{"compound": "zinc-blende aluminum arsenide", "space_group": "#216", "system": "point defect C(As), charge -1, atom: Al with 1 C at 2.01 Å and 3 As at 2.53 Å, 2.0 Å from the defect", "method": "r2SCAN ΔSCF", "remark": "such values missed their lab check, which had only other elements", "Al 2p core-level binding energy shift from the defect-free crystal [eV]": -0.28, "initial-state Al 2p binding-energy shift with respect to the pristine crystal [eV]": -0.38, "ΔE_B(Al 2p) due to final-state effects (vs. the pristine host) [eV]": 0.10}
{"compound": "monoclinic IGZO", "space_group": "#10", "system": "Al(Ga)-V(In) complex, Ga and Zn ordered in rows, charge -3, on the In site with 6 O at 2.15 to 2.21 Å, atom: Al with 5 O at 1.78 to 2.13 Å, part of the defect", "method": "HSE06 ΔSCF on r2SCAN geometries", "remark": "such values missed their lab check, which had only other elements", "Al 2p core-level shift with respect to Al_Ga in the 0 charge state [eV]": -0.97}
{"compound": "wurtzite aluminum nitride", "system": "point defect Sr(Al), charge -1, atom: Al with 4 N at 1.82 to 1.92 Å, 3.2 Å from the defect", "method": "r2SCAN ΔSCF", "remark": "such values missed their lab check, which had only other elements", "Al 2p core-level binding energy shift from the defect-free crystal [eV]": -0.69, "initial-state Al 2p binding-energy shift with respect to the pristine crystal [eV]": -0.66, "ΔE_B(Al 2p) due to final-state effects (vs. the pristine host) [eV]": -0.03}
{"compound": "TiN(001)/a-Al2O3/TiN(001) stack", "system": "Al atom (bonded to 4 O at 1.74 to 1.78 Å; 4.9 Å into the amorphous Al2O3 from the electrode's outer plane) in a stack", "method": "LAK ΔSCF on r2SCAN geometries", "remark": "atoms' shifts narrowly missed their lab check; one small model of the interface; the stack has a lower, rebuilt form; the shift's zero is unsure by a few tenths of an eV; the frozen core made Al's shifts 12% off in test molecules", "core-level shift (CLS) of Al 2p from its mean binding energy in amorphous Al2O3 between 3 and 5.5 Å from the metal [eV]": -0.44}
{"compound": "Al2SiO5 film on the GaN(0001) substrate", "system": "Al atom (bonded to 5 O at 1.72 to 2.01 Å; 4.8 Å into the amorphous Al2SiO5 from the interface at the Ga face (0001) of GaN) in a stack", "method": "PBEsol ΔSCF on HSE06 geometries", "remark": "atoms' shifts narrowly missed their lab check; one small model of the interface; the frozen core made Al's shifts 12% off in test molecules", "aluminum 2p binding energy minus its average over the interior of the amorphous Al2SiO5 layer [eV]": 0.03, "initial-state Al 2p CLS (vs. a-Al2SiO5 interior average) [eV]": 0.06, "final-state screening component of the Al 2p XPS shift from the mean line in the bulk-like region of the amorphous Al2SiO5 [eV]": -0.03}
{"compound": "alpha-alumina", "system": "point defect Si(Al), charge +1, atom: Al with 6 O at 1.83 to 2.00 Å, 2.6 Å from the defect", "method": "HSE06 ΔSCF on r2SCAN geometries", "remark": "such values missed their lab check, which had only other elements", "Al 2p core-level binding energy shift from the defect-free crystal [eV]": 0.52}
{"compound": "amorphous Al2O3 on amorphous SiO2", "system": "Al atom (bonded to 1 H at 1.62 Å and 4 O at 1.74 to 1.94 Å; bonded to the added H; 1.2 Å into the amorphous Al2O3 from the interface) at interstitial H (charge -1; 0.5 Å into the amorphous Al2O3 from the interface) in a stack", "method": "PBEsol ΔSCF on HSE06 geometries", "remark": "atoms' shifts narrowly missed their lab check; one small model of the interface; includes a wider rearrangement of the stack; the frozen core made Al's shifts 12% off in test molecules", "Al 2p BE shift vs. the same atom without the defect [eV]": -1.00, "initial-state contribution to the Al 2p core-level shift relative to the same atom without the defect [eV]": -0.71, "screening part of the defect-induced Al 2p core-level shift (same atom, with vs. without the defect) [eV]": -0.29}
{"compound": "rhombohedral lanthanum aluminate", "space_group": "#167", "system": "point defect N(O), charge +3, atom: Al with 4 O at 1.72 to 1.96 Å and 1 N at 1.83 Å, 1.8 Å from the defect", "method": "r2SCAN ΔSCF", "remark": "such values missed their lab check, which had only other elements", "Al 2p core-level binding energy shift from the defect-free crystal [eV]": 0.20, "initial-state Al 2p binding-energy shift with respect to the pristine crystal [eV]": 0.22, "ΔE_B(Al 2p) due to final-state effects (vs. the pristine host) [eV]": -0.02}
{"compound": "all-amorphous Al2O3-on-InGaZnO4 stack", "system": "Al atom (bonded to 4 O at 1.77 to 1.96 Å and 1 F at 1.78 Å; bonded to the added F; 3.3 Å into the amorphous Al2O3 from the interface) at an O vacancy with added 2 F (charge 0; 5.6 Å into the amorphous Al2O3 from the interface) in a stack", "method": "PBEsol ΔSCF on HSE06 geometries", "remark": "atoms' shifts narrowly missed their lab check; one small model of the interface; the frozen core made Al's shifts 12% off in test molecules", "Al 2p chemical shift from the average binding energy in the bulk-like region of the amorphous Al2O3 in the absence of the defect [eV]": 0.57, "initial-state component of the Al 2p binding-energy shift, referenced to the average peak position inside the pristine a-Al2O3 [eV]": 0.51, "final-state contribution to the Al 2p core-level shift relative to the mean line inside defect-free amorphous Al2O3 [eV]": 0.06}
{"compound": "Al2O3 film on the Al0.25Ga0.75N(0001) substrate", "system": "Al atom (bonded to 4 O at 1.78 to 1.88 Å; 2.0 Å from the defect's centre; 4.9 Å into the amorphous Al2O3 from the interface at the Ga face (0001) of Al0.25Ga0.75N) at an O vacancy (charge 0; 3.9 Å into the amorphous Al2O3 from the interface at the N face (000-1) of Al0.25Ga0.75N) in a stack", "method": "PBEsol ΔSCF on HSE06 geometries", "remark": "atoms' shifts narrowly missed their lab check; one small model of the interface; the glass has partly ordered; the frozen core made Al's shifts 12% off in test molecules", "Al 2p BE shift vs. the same atom without the defect [eV]": -0.18, "initial-state contribution to the Al 2p core-level shift relative to the same atom without the defect [eV]": 0.14, "screening part of the defect-induced Al 2p core-level shift (same atom, with vs. without the defect) [eV]": -0.32}
{"compound": "all-amorphous ZrO2-on-Al2O3 stack", "system": "Al atom (bonded to 4 O at 1.82 to 2.05 Å; 1.8 Å from the defect's centre; 0.1 Å into the amorphous Al2O3 from the interface) at an O vacancy (charge 0; 0.6 Å into the amorphous ZrO2 from the interface) in a stack", "method": "HSE06 ΔSCF", "remark": "atoms' shifts narrowly missed their lab check; one small model of the interface; the frozen core made Al's shifts 12% off in test molecules", "Al 2p BE shift vs. the same atom without the defect [eV]": -0.72}
{"compound": "Ti3AlC(001)/a-HfO2/Ti3AlC(001) stack", "system": "Al atom (bonded to 7 Ti at 2.68 to 2.92 Å and 1 Hf at 2.75 Å; 3.8 Å from the defect's centre; 0.3 Å into the electrode from the electrode's outer plane) at Si on Hf's site (3.2 Å into the amorphous HfO2 from the electrode's outer plane) in a stack", "method": "PBEsol ΔSCF on r2SCAN geometries", "remark": "atoms' shifts narrowly missed their lab check; one small model of the interface; the stack's own moments are left out; the frozen core made Al's shifts 12% off in test molecules", "shift in the aluminum 2p binding energy from its average in the interior of the electrode in the structure without the defect [eV]": -0.55, "aluminum 2p chemical shift excluding final-state screening, referred to the average photoemission line inside the electrode when the defect is not present [eV]": -0.38, "final-state contribution to the Al 2p core-level shift relative to the mean line inside the electrode without the defect [eV]": -0.17}